First-principles data

crystal; space group; case; theory; remark; result
monoclinic Pt5PdS12; C2/m; -0.8% strain applied along the [100] axis; rev-vdW-DF2; -; "hole mass (harmonic mean over directions) 0.980 m_e; energy relative to the unstrained cell 0.540 meV/atom; uniaxial stress, positive in tension -1.107 GPa"
monoclinic BaCdTiSe4; P21/m; (100) biaxial strain, ε = -1%; r²SCAN; -; "hole mass (harmonic mean over directions) 1.109 m_e; energy relative to the unstrained cell 0.780 meV/atom; mean in-plane stress, positive in tension -0.389 GPa"
monoclinic Ge2PbCl7F; Cm; -; LDA; -; hole mass (harmonic mean over directions) 1.775 m_e
rhombohedral Cs3K2AgSb2; R-3m; -3.6% equibiaxial strain in (10-10), other strain components zero; AM05; -; hole mass (harmonic mean over directions) 1.065 m_e
COTe; R3m; -1% uniaxial strain along [11-20]; optB88-vdW; doubtful; hole mass (harmonic mean over directions) 1.457 m_e
SrPbMgH6; P3m1; -; GGA-PBEsol; -; "hole mass (harmonic mean over directions) 0.495 m_e; shear modulus (Hill average) 29.66 GPa; Young's modulus (Hill average) 70.59 GPa; elastic constant C11 74.89 GPa; elastic constant C12 13.84 GPa"
HfH2Se2; C2/m; -; TASK; doubtful; hole mass (harmonic mean over directions) 0.336 m_e
hexagonal indium monosulfide; P63/mmc; pressurized to 8 GPa; r²SCAN+D3(BJ); -; hole mass (harmonic mean over directions) 0.364 m_e